scalar-relativistic CCSD(T) run on an isolated pair of neutral Pd and I atoms, lowest electronic state found, head-on collision, by centre-of-mass energy (remark: not checked against measurements) finished: r_min at 1 eV = 1.959 angstrom, r_min at 3 eV = 1.869 angstrom, r_min at 10 eV = 1.696 angstrom, r_min at 30 eV = 1.485 angstrom, r_min at 100 eV = 1.224 angstrom
scalar-relativistic CCSD(T) run on single gas-phase pair of neutral Li and Ga atoms, lowest-energy state found, zero impact parameter, as a function of c.m. collision energy (remark: not checked against measurements) finished: r_min at 1000 eV = 0.2686 angstrom, r_min at 3000 eV = 0.1596 angstrom
scalar-relativistic CCSD(T) run on single gas-phase pair of neutral F and La atoms, lowest-energy state found, zero impact parameter, as a function of c.m. collision energy (remark: not checked against measurements) finished: r_min at 1 eV = 1.464 angstrom, r_min at 3 eV = 1.419 angstrom, r_min at 10 eV = 1.308 angstrom, r_min at 30 eV = 1.143 angstrom, r_min at 100 eV = 0.930 angstrom, r_min at 300 eV = 0.723 angstrom
scalar-relativistic r²SCAN run on single gas-phase pair of neutral Al and Rb atoms, lowest-energy state found, zero impact parameter, as a function of c.m. collision energy (remark: not checked against measurements) finished: r_min at 1 eV = 2.304 angstrom, r_min at 3 eV = 2.025 angstrom, r_min at 10 eV = 1.664 angstrom, r_min at 30 eV = 1.349 angstrom, r_min at 100 eV = 1.013 angstrom, r_min at 300 eV = 0.728 angstrom
scalar-relativistic LDA run on an isolated pair of neutral Sr and Ag atoms, lowest electronic state found, head-on collision, by centre-of-mass energy (remark: not checked against measurements) finished: r_min at 1 eV = 2.049 angstrom, r_min at 3 eV = 1.910 angstrom, r_min at 10 eV = 1.679 angstrom, r_min at 30 eV = 1.430 angstrom, r_min at 100 eV = 1.150 angstrom, r_min at 300 eV = 0.915 angstrom
scalar-relativistic ωB97M-V run on single gas-phase pair of neutral H and Ne atoms, lowest-energy state found, zero impact parameter, as a function of c.m. collision energy (remark: not checked against measurements) finished: r_min at 1 eV = 1.439 angstrom, r_min at 3 eV = 1.046 angstrom, r_min at 10 eV = 0.668 angstrom, r_min at 30 eV = 0.473 angstrom, r_min at 100 eV = 0.3111 angstrom, r_min at 300 eV = 0.1886 angstrom
scalar-relativistic PBE0 run on single gas-phase pair of neutral Br and Rh atoms, lowest-energy state found, zero impact parameter, as a function of c.m. collision energy (remark: not checked against measurements) finished: r_min at 1000 eV = 0.643 angstrom, r_min at 3000 eV = 0.4624 angstrom
scalar-relativistic Hartree-Fock run on single gas-phase pair of neutral Cd and Lu atoms, lowest-energy state found, zero impact parameter, as a function of c.m. collision energy (remark: not checked against measurements) finished: r_min at 1000 eV = 0.724 angstrom, r_min at 3000 eV = 0.533 angstrom
scalar-relativistic r²SCAN run on single gas-phase pair of neutral P and Tl atoms, lowest-energy state found, zero impact parameter, as a function of c.m. collision energy (remark: not checked against measurements; lacks spin-orbit coupling, which matters here) finished: r_min at 1 eV = 1.921 angstrom, r_min at 3 eV = 1.795 angstrom, r_min at 10 eV = 1.588 angstrom, r_min at 30 eV = 1.352 angstrom, r_min at 100 eV = 1.074 angstrom
scalar-relativistic Hartree-Fock run on single gas-phase pair of neutral Mo and Cd atoms, lowest-energy state found, zero impact parameter, as a function of c.m. collision energy (remark: not checked against measurements) finished: r_min at 1000 eV = 0.698 angstrom, r_min at 3000 eV = 0.4952 angstrom
scalar-relativistic MP2 run on single gas-phase pair of neutral Zr and Pb atoms, lowest-energy state found, zero impact parameter, as a function of c.m. collision energy (remark: not checked against measurements) finished: r_min at 300 eV = 0.992 angstrom, r_min at 1000 eV = 0.741 angstrom, r_min at 3000 eV = 0.538 angstrom
scalar-relativistic r²SCAN run on an isolated pair of neutral C and In atoms, lowest electronic state found, head-on collision, by centre-of-mass energy (remark: not checked against measurements) finished: r_min at 1000 eV = 0.4215 angstrom, r_min at 3000 eV = 0.2694 angstrom
scalar-relativistic PBE0 run on an isolated pair of neutral Ag and I atoms, lowest electronic state found, head-on collision, by centre-of-mass energy (remark: not checked against measurements) finished: r_min at 1 eV = 1.978 angstrom, r_min at 3 eV = 1.891 angstrom, r_min at 10 eV = 1.715 angstrom, r_min at 30 eV = 1.494 angstrom, r_min at 100 eV = 1.227 angstrom, r_min at 300 eV = 0.987 angstrom
scalar-relativistic r²SCAN run on single gas-phase pair of neutral B and P atoms, lowest-energy state found, zero impact parameter, as a function of c.m. collision energy (remark: not checked against measurements) finished: r_min at 1 eV = 1.310 angstrom, r_min at 3 eV = 1.252 angstrom, r_min at 10 eV = 1.124 angstrom, r_min at 30 eV = 0.931 angstrom, r_min at 100 eV = 0.657 angstrom, r_min at 300 eV = 0.4523 angstrom
scalar-relativistic LDA run on single gas-phase pair of neutral Rb and Tc atoms, lowest-energy state found, zero impact parameter, as a function of c.m. collision energy (remark: not checked against measurements) finished: r_min at 1 eV = 1.980 angstrom, r_min at 3 eV = 1.846 angstrom, r_min at 10 eV = 1.643 angstrom, r_min at 30 eV = 1.416 angstrom, r_min at 100 eV = 1.142 angstrom, r_min at 300 eV = 0.902 angstrom
scalar-relativistic PBE0 run on an isolated pair of neutral Be and Mo atoms, lowest electronic state found, head-on collision, by centre-of-mass energy (remark: not checked against measurements) finished: r_min at 1000 eV = 0.3528 angstrom, r_min at 3000 eV = 0.2109 angstrom